First-principles data

We ran HSE06 on r²SCAN geometries on an O atom (bonded to 2 In and 2 Ga; 3.78 Å from the defect) at interstitial H (charge +1; as a hydroxyl; nearest metals Ga at 2.5 Å, In at 2.6 Å, In at 2.8 Å, In at 3.1 Å and In at 3.3 Å) in amorphous In-Ga-Zn oxide (In:Ga:Zn = 3:2:1) (remark: such values missed their lab check; a learned potential made the glass) and found that its ¹⁷O NMR quadrupolar coupling parameter C_Q is -3.89 MHz.
We ran r2SCAN on an O atom (bonded to 1 In and 2 Ga; 2.95 Å from the defect) at an O vacancy holding one H (charge -1; as H on metal; the missing O was bonded to 3 Ga; nearest metals Ga at 2.0 Å, Ga at 2.0 Å, Ga at 2.6 Å, In at 3.2 Å and Ga at 3.3 Å) in a-In-Ga-O (cation ratio In:Ga = 1:2) (remark: such values missed their lab check; a learned potential made the glass; metals trap two of the electrons, and in HSE06 such forms are almost never as stable as charge +1) and found that its ¹⁷O NMR quadrupolar coupling parameter C_Q is 5.55 MHz and its EFG tensor asymmetry is 0.34.